Q: What does r²SCAN+rVV10 with HSE06 band edges give for KCl (001) covered by Ca (111)?
A: The n-type SBH is 1.14 eV.

Task: estimate the DFT-r2SCAN result for Pt3Rh on top of a-HfO2 (remark: a learned potential made the glass; this method failed a lab check: effective work function on HfO₂).
Answer: effective work function of the metal on the dielectric 5.056 eV

Q: What does r²SCAN+rVV10 give for a film of Ir4Si5 (001) on BaS3 (100) (remark: this method failed a lab check: work of separation)?
A: The ideal work of separation is 1.53 J m-2.

Task: estimate the DFT-r2SCAN result for crystalline W3Os on top of a-ZrO2 (remark: a learned potential made the glass).
Answer: metal work function after separation from the dielectric 4.881 eV and work of separation W_sep without relaxation 3.084 J m-2

Task: estimate the r²SCAN+rVV10 result for a film of TiAl (101) on BAs (110).
Answer: shortest interatomic distance across the interface 2.23 Å and interface dipole Δ -0.39 eV

Task: estimate the DFT-r2SCAN result for S_Si substitutional impurity at the NiSi(010)∥Si(001) interface (sheet concentration of 0.84×10¹⁴ atoms/cm²) (remark: a nearly equal site gives another shift; an idealized interface; this method failed its lab check).
Answer: segregation energy from bulk Si -1.54 eV, interface segregation energy with respect to a bulk-like site in NiSi -1.09 eV and dopant-induced shift of the electron Schottky barrier -0.08 eV

Q: What does r²SCAN+rVV10 with HSE06 band edges give for CuTe (001)/As2Se3 (010) (remark: this method failed a lab check: a barrier's change between two metals on one substrate)?
A: The n-type SBH is 1.21 eV and the p-type SBH is 0.76 eV.

Q: What does DFT-r2SCAN give for PtGa2 on top of β-Ga2O3 (001)?
A: The specific interfacial energy is 1.26 J m-2.